DFT results

Calculations on the (110) face of TiRhAs (titanium rhodium arsenide) in F-43m (8.2 Å film) with SCAN+rVV10 yield an ionisation energy of 4.26 eV.
Calculations on the (11-20) surface of Cd3HgS2Te2 in P3m1 (8.7 Å film) with PBEsol yield an ionisation energy of 5.45 eV.
Calculations on intermetallic Ba2SnBi2 (100) in Cmc2_1 (7.0 Å film) with HSE06 (remark: doubtful) yield an ionisation energy of 2.99 eV.
Calculations on the (110) face of In2AlAs3 (indium aluminum arsenide) in Cmc2_1 (12.4 Å film) with N12-SX yield an ionisation energy of 5.41 eV.
With HSE06, we obtain for the (010) face of Mg2ZnTe3 (magnesium zinc telluride) in Cc (13.4 Å film) an ionisation energy of 6.21 eV.
Calculations on the (11-20) face of KLi2LuSb2 (potassium lithium lutetium antimonide) in P-3m1 (6.9 Å film) with rMS-RPBEl yield an ionisation energy of 3.55 eV.
Calculations on the (100) surface of Cs2NiBr5 in I4mm (11.3 Å film) with vdW-DF-C09 yield an ionisation energy of 5.61 eV.
Calculations on HgZnSSe (010) in Pm (6.0 Å film) with HSE06 yield an ionisation energy of 6.31 eV.
Calculations on the (11-20) face of Cs2PbF6 (cesium lead fluoride) in P-3m1 (6.4 Å film) with r2SCAN yield an ionisation energy of 8.31 eV.
With HSE06, we obtain for the (001) face of LuInO3 (lutetium indium oxide) in Pnma (10.8 Å film) an ionisation energy of 6.74 eV.
Calculations on a (11-20) film of MgCu2Se2 (about 8 Å thick (on the ordered crystal's own axes), with S for the outermost Se) with PBEsol yield an ionisation energy of 4.85 eV.
With HSE03, we obtain for the (10-11) face of In2Te3 (indium telluride) in R-3c (9.2 Å film) (remark: doubtful: this k-mesh is coarse for a metal) an ionisation energy of 5.70 eV.
With HSE06, we obtain for Sr2AsCl (11-20) in R-3m (8.9 Å film) an ionisation energy of 3.88 eV.
Calculations on a 2D sheet of W2S3Te in P2/m (2 layers) with rev-vdW-DF2 yield an ionisation energy of 5.58 eV.
With r2SCAN, we obtain for the (11-20) face of MgLaCuP2 (magnesium lanthanum copper phosphide) in P3m1 (8.2 Å film) an ionisation energy of 3.75 eV.
Calculations on GaAl4As3Sb2 (100) in I-4m2 (6.2 Å film) with HSE06 yield an ionisation energy of 5.33 eV.
Calculations on the (100) face of Cs2UO4 (cesium uranium oxide) in I4/mmm (4.4 Å film) with r2SCAN yield an ionisation energy of 3.80 eV.
Calculations on the (100) face of Cs3AgF4 (cesium silver fluoride) in Immm (4.0 Å film) with r2SCAN+rVV10 yield an ionisation energy of 3.10 eV.
Calculations on a 2D sheet of ThOPo in P4/nmm (2 layers) with HISS yield an ionisation energy of 5.66 eV.
Calculations on the (001) face of Lu2Te3 (lutetium telluride) in Fddd (6.3 Å film) with SOGGA yield an ionisation energy of 4.77 eV.
With PBEsol+D3, we obtain for a sheet of orthorhombic SiAs2 in Pbam (1 layer) an ionisation energy of 5.31 eV.
With HSEsol+SOC, we obtain for the (100) face of PbO2 (lead oxide) in Pnma (8.1 Å film) an ionisation energy of 7.90 eV.
With vdW-DF-cx, we obtain for a 2D sheet of InGaTe2 (indium gallium telluride) (remark: doubtful) an ionisation energy of 5.31 eV.
Calculations on the (010) face of SrZn2F6 (strontium zinc fluoride) in C2/m (6.0 Å film) with LDA yield an ionisation energy of 7.41 eV.